DFT results

TcUCd2O8 (space group Cmmm) by r2SCAN meta-GGA -> dNN(Tc–O) 1.80 angstrom, dNN(U–O) 1.95 angstrom, dNN(Cd–O) 2.27 angstrom
WLaBa2O6 (space group P2_1/c) by r2SCAN+U -> dNN(W–O) 1.93 angstrom, dNN(La–O) 2.34 angstrom, dNN(Ba–O) 2.73 angstrom
AgYTe2 (space group P-42_1m) by r2SCAN+rVV10 -> occupied Te 5p band center relative to the valence band maximum -2.58 eV
ZrCuCsTe2S (space group Cmcm) by r2SCAN+rVV10 -> tellurium electric field gradient (Vzz) 7.09 ×10²¹ V/m², asymmetry parameter η of the Te EFG tensor 0.87, sulfur electric field gradient (Vzz) -3.50 ×10²¹ V/m², asymmetry parameter η of the S EFG tensor 0.99, magnitude of the S quadrupole coupling constant 5.87 MHz, highest pure quadrupole resonance frequency of sulfur 3.38 MHz
Fe3O2F4 (space group P1) by r2SCAN+U -> energy above the ground-state hull 54 meV per atom, crystal density 4.47 g cm⁻³
Ni13Tb3B2 (space group P6/mmm) by r2SCAN meta-GGA -> dNN(Ni–B) 2.02 angstrom, smallest nickel–nickel separation d_min 2.41 angstrom, dNN(Tb–B) 2.83 angstrom, dNN(Tb–Ni) 2.84 angstrom
Cu4TiHf (space group Cmmm) by r2SCAN meta-GGA -> shear elastic modulus 37.6 GPa, modulus of elasticity 104 GPa, ν 0.38, crystal density 9.45 g cm⁻³, incompressibility K 148 GPa, elastic anisotropy index Aᵁ 19
W3Nb (space group Fm-3m) by r2SCAN meta-GGA -> density of states at the Fermi level with spin-orbit coupling 0.43 per eV per atom, atomization energy per atom with SOC 7.34 eV per atom
Pd14PtBi (space group Amm2) by r2SCAN meta-GGA -> smallest palladium–palladium separation d_min 2.76 angstrom, dNN(Pd–Bi) 2.78 angstrom, dNN(Pd–Pt) 2.78 angstrom
Cu2Mg3As3O12 (space group C2/c) by HSE06 hybrid DFT -> theoretical smallest direct gap 2.51 eV
Zn3Pt2Sr4 (space group C2/m) by r2SCAN meta-GGA -> average Sr Bader charge 1.14 e, average Pt Bader charge -1.63 e, average Zn Bader charge -0.44 e
Ni4La2Sb3P (space group P-4m2) by r2SCAN meta-GGA -> optical dielectric constant (real part, 633 nm) 2.4, dielectric loss factor ε″ at 633 nm wavelength 17
C16H16N4O3 (space group P-1) by r2SCAN+rVV10 -> hole effective mass mh* at 5° from [100] 11 m_e
AmLaLiSbO6 (space group P-1) by r2SCAN meta-GGA -> ΔHf -2.71 eV per atom
NH4H2PO2 (space group Cmme) by r2SCAN+rVV10 -> theoretical E_gap 5.58 eV
GaPt2Y (space group P6_3/mmc) by r2SCAN meta-GGA -> R at λ = 450 nm 46 %, R at λ = 550 nm 47 %, R at λ = 633 nm 55 %, R at λ = 650 nm 56 %
NaRbCsP (space group P-3m1) by r2SCAN+rVV10 -> ΔHf -0.38 eV per atom
Sr3Ag3In8 (space group Immm) by r2SCAN meta-GGA -> shear elastic modulus 30.4 GPa, modulus of elasticity 75.5 GPa, ν 0.24, crystal density 6.91 g cm⁻³, incompressibility K 48.6 GPa, elastic anisotropy index Aᵁ 0.34
Mg4FrSb3 (space group P4/mmm) by r2SCAN+rVV10 shifted to the HSE06 gap -> zero-frequency electronic refractive index 2.88, ε_inf 8.27, real refractive index (589 nm) 3.35, long-wavelength Δn 0.007, 589 nm birefringence 0.012, E_onset (direct absorption, α = 1/μm) 2.37 eV
CoCa2LiH6 (space group Fm-3m) by r2SCAN meta-GGA -> volume 9.1 Å3/atom
InTiHfN (space group P-3m1) by r2SCAN meta-GGA -> Hf 5d orbital occupancy per atom 2.8, occupied Hf 5d band centre relative to EF -3.02 eV, Ti 3d orbital occupancy per atom 2.7, occupied Ti 3d band centre relative to EF -2.48 eV, In 5s orbital occupancy per atom 1.1, occupied In 5s band centre relative to EF -5.92 eV
Pd2AcLiGe2 (space group P-3m1) by r2SCAN meta-GGA -> Im ε_inter at ħω = 0.5 eV 40, Im ε_inter at ħω = 0.75 eV 37, Im ε_inter at ħω = 1 eV 23, Im ε_inter at ħω = 1.25 eV 13, Im ε_inter at ħω = 1.5 eV 13, Im ε_inter at ħω = 2 eV 14
AlWGe (space group P3_212) by r2SCAN meta-GGA -> density of states at the Fermi level with spin-orbit coupling 0.55 per eV per atom
Nb2Cs3AsSe11 (space group Cc) by r2SCAN+rVV10 -> effective mass mn* for electrons 7° away from [10−1] 0.84 m_e, effective mass mn* for electrons 16° away from [101] 4.6 m_e, electron m* (∥ b) 7.3 m_e
RaLi2P2 (space group I4/mmm) by r2SCAN meta-GGA -> volume 20.9 Å3/atom
VAmO4 (space group Fddd) by r2SCAN shifted to the HSE06 gap -> index of refraction along a at a wavelength of 589 nm 2.23, refractive index nb at 589 nm 2.07, n (E ∥ c, λ = 589 nm) 2.08
Sr2BaI6 (space group C2/m) by r2SCAN + SOC -> r2SCAN band gap with spin-orbit coupling 3.69 eV
BaSrBiSbO6 (space group R3) by r2SCAN meta-GGA -> dNN(Sb–O) 2.00 angstrom, dNN(Bi–O) 2.30 angstrom, dNN(Sr–O) 2.56 angstrom, dNN(Ba–O) 2.67 angstrom
Zn5Ag2Ba (space group Immm) by r2SCAN meta-GGA -> optical dielectric constant (real part, 633 nm) -19, dielectric loss factor ε″ at 633 nm wavelength 18
ScI2Br (space group Immm) by r2SCAN+rVV10 shifted to the HSE06 gap -> index of refraction along a at a wavelength of 589 nm 2.50, refractive index nb at 589 nm 2.31, n (E ∥ c, λ = 589 nm) 2.32
CaBa4H10 (space group R-3m) by HSE06 hybrid DFT -> theoretical E_gap 1.66 eV
AuCuSi2 (space group P2/m) by r2SCAN meta-GGA -> shear elastic modulus 43.6 GPa, modulus of elasticity 114 GPa, ν 0.31, crystal density 7.64 g cm⁻³, incompressibility K 78.7 GPa, elastic anisotropy index Aᵁ 3.4